According to PET-MAD-S 1.6 (machine-learned potential), GaAlSb2 in P3m1 has an E_f of -0.2 eV atom⁻¹. At the revPBE+D3(BJ) level, CaZnAsI in No. 156 (remark: doubtful: it includes the strain energy of another functional's geometry) shows an E_f of -0.7 eV atom⁻¹. According to revTPSS, Sc3AuN in No. 221 (remark: doubtful: it includes the strain energy of another functional's geometry) has an E_f of -1.1 eV atom⁻¹. Measurements on V2N (P-31m) find a formation enthalpy of -264.5 kJ/mol, or -0.9138 eV/atom (298 K). According to PET-OMat-S (machine-learned potential), β-V2N in No. 162 has an E_f of -1.0 eV atom⁻¹. According to MACE-MPA-0 (machine-learned potential), WMo2 in P-3m1 has an E_f of 0.0 eV atom⁻¹. According to rSCAN, Zr2Ge2SeS in P4mm (remark: doubtful: it includes the strain energy of another functional's geometry) has an E_f of -1.2 eV atom⁻¹. According to PBE, Ga4Al2N3P3 in No. 156 (remark: doubtful: it includes the strain energy of another functional's geometry) has an E_f of -0.3 eV atom⁻¹. Measurements on MgSiO3 (enstatite, Pbca) find a formation enthalpy of -1547.8 kJ/mol (298 K). At the PBEsol level, MgSiO3 in No. 12 shows an E_f of -2.7 eV atom⁻¹. According to PBE, Ta3SiGe4 in P-43m (remark: doubtful: it includes the strain energy of another functional's geometry) has an E_f of 0.9 eV atom⁻¹. At the r2SCAN level, ordered In0.5Al0.5Bi in No. 38 shows an E_f of 0.1 eV atom⁻¹. At the PET-OMat-S (machine-learned potential) level, Ta3Ni8Al in No. 160 shows an E_f of -0.3 eV atom⁻¹. At the PBEsol level, LaTiTaO6 in P312 (remark: doubtful: it includes the strain energy of another functional's geometry) shows an E_f of -3.2 eV atom⁻¹. At the LDA level, Zr2InSe3 in No. 164 (remark: doubtful: it relaxed to a cell whose proportions differ from the given one's by over 8%) shows an E_f of -1.1 eV atom⁻¹. At the PBEsol level, a two-dimensional (2D) nanosheet of Sn2HfTe4Se2 shows an E_f of -0.4 eV atom⁻¹. According to PBE+U, Cu6MnV2F18 in No. 164 has an E_f of -2.3 eV atom⁻¹. According to PBE, Nd5Co2As in No. 140 has an E_f of -0.4 eV atom⁻¹.